Calculations on W migration by the interstitial mechanism in HfSiO4 in I41/amd (path: the lowest for long-range travel along one line, charge +2) with DFT-HSE06 (remark: the supercell may bias an open shell's anisotropy; not checked against measurements) yield a dE_m/dε for in-plane biaxial strain, (001) plane (ε > 0 in tension) of -164 meV/%, a minimum strain derivative of the migration barrier over orientations, uniaxial stress along [100] (tensile strain positive) of -84 meV/% and an upper limit over orientations of the slope of hopping barrier versus tensile strain, uniaxial loading along [100] of -72 meV/%.

Calculations on Co interstitial migration in m-HfO2 (path: the lowest for long-range travel within one plane, charge 0) with DFT-r2SCAN (remark: a rival form or path lies close; the supercell may bias an open shell's anisotropy; not checked against measurements) yield a dE_m/dε for in-plane biaxial strain, (001) plane (ε > 0 in tension) of -110 meV/% and a dE_m/dε (uniaxial stress ∥ [100], tensile ε > 0) of -45 meV/%.

Calculations on Zr interstitial migration in 4H-CSi (path: the lowest for long-range travel within one plane, charge 0) with DFT-PBEsol (remark: a change of spin could lower the barrier; the supercell may bias an open shell's anisotropy; not checked against measurements) yield a dE_m/dε for in-plane biaxial strain, (001) plane (ε > 0 in tension) of -8 meV/%, a minimum strain derivative of the migration barrier over orientations, uniaxial stress along [100] (tensile strain positive) of -11 meV/% and an upper limit over orientations of the slope of hopping barrier versus tensile strain, uniaxial loading along [100] of 1 meV/%.

Calculations on Ti interstitial migration in HfO4Zr in Pc, monoclinic (an ordered alloy, path: the lowest for long-range travel along one line, charge +2) with DFT-HSE06 (remark: depends on the cell's size; a change of spin could lower the barrier; a rival form or path lies close; the supercell may bias an open shell's anisotropy; not checked against measurements) yield a dE_m/dε for in-plane biaxial strain, (001) plane (ε > 0 in tension) of -100 meV/% and a dE_m/dε (uniaxial stress ∥ [100], tensile ε > 0) of -66 meV/%.